DFT results

r2SCAN run on amorphous In-Ga-Zn oxide (In:Ga:Zn = 2:3:1), O atom (bonded to 1 In, 1 Ga and 1 Zn; to 1 In, 1 Ga and 2 Zn without the defect; 3.98 Å from the defect) at interstitial H (charge +1; as a hydroxyl; nearest metals Ga at 2.5 Å, Zn at 2.6 Å, Zn at 2.8 Å, In at 2.9 Å and In at 2.9 Å) (remark: such values missed their lab check; a learned potential made the glass) finished: ¹⁷O quadrupole coupling constant (C_Q) = 4.88 MHz, EFG asymmetry parameter η = 0.48
HSE06 on r2SCAN geometries run on amorphous mixed oxide of indium, gallium and zinc in the atomic proportions 1:1:4, Zn atom (bonded to 4 O; 3.44 Å from the defect) at an O vacancy with one H 3.8 Å away (charge -1; as H on metal; the missing O was bonded to 1 In, 1 Ga and 2 Zn; the metals nearest to the vacant site are Zn at 1.6 Å, In at 1.6 Å, Zn at 2.1 Å, Zn at 2.4 Å and Ga at 2.9 Å) (remark: such values missed their lab check; a learned potential made the glass; it may ionize in a larger cell; metals trap two of the electrons, and in HSE06 such forms are almost never as stable as charge +1; the sign means little, as η is near 1) finished: electric quadrupole interaction constant C_Q(⁶⁷Zn) = -24.5 MHz
r2SCAN+rVV10//rev-vdW-DF2 run on dissociation of adsorbed CH₃OH into adsorbed CH₂OH and H on (CH₃)₃CN-precovered Mo(321) (3.0 (CH₃)₃CN per nm²), 1.67 nm² of surface per periodic cell (remark: the same calculation in rev-vdW-DF2 missed its lab check on clean surfaces' barriers; the layer has a lower arrangement that the search missed; the layer rearranges into a higher form than its reference, and a lower one may exist; the search may have missed a lower arrangement of the layer; the clean surface's cell may differ in width) finished: ΔETS relative to the clean surface (gas-phase reference for both) = 0.37 eV
LC-ωPBE-D3(BJ)/SMD//B3LYP-D4 run on Si-Si bond cleavage in SiF₃-SiH(SiH₃)₂ (a cluster model of silicon) by HF in aqueous solution, associative pathway, 3 additional explicit waters, etchant concentration 1 mol/L (remark: this method missed its lab check) finished: relative Gibbs energy of the pre-reactive complex (25 °C, separated reactants as zero) = 23.1 kJ/mol, activation free energy ΔG‡ from the isolated reactants to TS1 at 25 °C (H transfer with formation of the Si-F bond) = 31.7 kJ/mol, ΔG of the first intermediate (adduct) vs. separated reactants at 25 °C = 1.5 kJ/mol, Gibbs energy change from the separated reactants to transition state 2 (Si–Si bond scission) at 25 °C = 103.6 kJ/mol, Gibbs free energy change at 25 °C from the separated reactants to the second intermediate, with the bond broken and a new group bonded to the central atom = 96.0 kJ/mol, G_rel of the product complex (25 °C, reference: infinitely separated reactants) = -78.2 kJ/mol